TiSb2 in I4/mcm, No. 140 by PBE -> rigidity modulus 54 GPa, Young's modulus 134 GPa